## gaseous SbH2(iPr)⁻, doublet, anion of: dihydrido(isopropyl)antimony
ωB97X-D3(BJ) results
remark: the ion is at best metastable
maximum integrated Hirshfeld spin density on one terminal H atom directly bound to the central Sb: 0.14
Hirshfeld spin population on the isopropyl ligand: 0.30

## gaseous SbH2(OiPr)⁻, doublet, anion of: dihydrido(isopropoxo)antimony
ωB97X-D3(BJ) results
maximum integrated Hirshfeld spin density on one terminal H atom directly bound to the central Sb: 0.08
Hirshfeld spin population on the isopropoxide ligand: 0.17